Computed values

Compound	Symmetry	Method	Magnetic moment [Bohr magnetons per atom]
O₃SrZn₂	No. 36	r2SCAN	0.00